Computed values

According to DFT (r2SCAN), amorphous Zn65In22Al13 oxide (remark: a learned potential made the glass) has a static dielectric constant of 12.4.

At the DFT (r2SCAN) level, amorphous Zn73In27 oxide (remark: a learned potential made the glass) shows a static dielectric constant of 13.5.

According to DFT (r2SCAN), melt-quenched amorphous 39.7La2O3-19Nb2O5-33.3ZrO2-7.9HfO2 (mol%) (remark: a learned potential made the glass) has a static dielectric constant of 24.5.

According to DFT (r2SCAN), melt-quenched amorphous 44.6Al2O3-20.7K2O-26.4SiO2-8.3SrO (mol%) (remark: a learned potential made the glass) has a static dielectric constant of 7.22.

According to DFT (r2SCAN), melt-quenched amorphous 51HfO2-30SrO-19ZrO2 (mol%) (remark: a learned potential made the glass) has a static dielectric constant of 15.3.

According to DFT (r2SCAN), amorphous Hf74Ti15Sc11 oxide (remark: a learned potential made the glass) has a static dielectric constant of 20.3.

At the DFT (r2SCAN) level, melt-quenched amorphous 63ZrO2-26HfO2-11GeO2 (mol%) (remark: a learned potential made the glass) shows a static dielectric constant of 19.8.

At the DFT (r2SCAN) level, melt-quenched amorphous Ge28Sb17Se55 (remark: a learned potential made the glass) shows a static dielectric constant of 18.7.

At the DFT (r2SCAN) level, melt-quenched amorphous 60SiO2-40ZnO (mol%) (remark: a learned potential made the glass) shows a static dielectric constant of 6.33.

According to DFT (r2SCAN), melt-quenched amorphous 68.9SiO2-20TiO2-8.3B2O3-2.8Al2O3 (mol%) (remark: a learned potential made the glass) has a static dielectric constant of 5.17.

At the DFT (r2SCAN) level, melt-quenched amorphous 46.6CaO-22.7B2O3-30.7SiO2 (mol%) (remark: a learned potential made the glass) shows a static dielectric constant of 7.10.

At the DFT (r2SCAN) level, melt-quenched amorphous Si0.74Mg0.18B0.08O1.407N0.248 (remark: a learned potential made the glass) shows a static dielectric constant of 5.89.

At the DFT (r2SCAN) level, melt-quenched amorphous Si0.87Ca0.13O0.877N0.662 (remark: a learned potential made the glass) shows a static dielectric constant of 6.91.

According to DFT (r2SCAN), melt-quenched amorphous 92HfO2-8BaO (mol%) (remark: a learned potential made the glass) has a static dielectric constant of 19.0.

According to DFT (r2SCAN), amorphous Y67La33 oxide (remark: a learned potential made the glass) has a static dielectric constant of 21.0.

According to DFT (r2SCAN), melt-quenched amorphous As50Ge17Se33 (remark: a learned potential made the glass) has a static dielectric constant of 14.2.

According to DFT (r2SCAN), melt-quenched amorphous Al0.5Si0.35Zr0.15O1.524N0.151 (remark: a learned potential made the glass) has a static dielectric constant of 8.56.

At the DFT (r2SCAN) level, melt-quenched amorphous 56.8SnO2-16.7In2O3-19.8HfO2-6.8Ga2O3 (mol%) (remark: a learned potential made the glass) shows a static dielectric constant of 15.8.

According to DFT (r2SCAN), melt-quenched amorphous 61.4HfO2-26.5SiO2-5.8Al2O3-6.3TiO2 (mol%) (remark: a learned potential made the glass) has a static dielectric constant of 12.0.

At the DFT (r2SCAN) level, melt-quenched amorphous Sb26As25Se49 (remark: a learned potential made the glass) shows a static dielectric constant of 21.2.

According to DFT (r2SCAN), melt-quenched amorphous La0.72Hf0.23Zr0.05O1.133N0.338 (remark: a learned potential made the glass) has a static dielectric constant of 24.9.

At the DFT (r2SCAN) level, melt-quenched amorphous 41.8Al2O3-34SiO2-24.1HfO2 (mol%) (remark: a learned potential made the glass) shows a static dielectric constant of 8.53.

According to DFT (r2SCAN), melt-quenched amorphous Si64N36 (ρ = 2.550 g/cm³) (remark: a learned potential made the glass) has a static dielectric constant of 12.9.

According to DFT (r2SCAN), melt-quenched amorphous 57.1HfO2-37TiO2-5.8Ta2O5 (mol%) (remark: a learned potential made the glass) has a static dielectric constant of 22.8.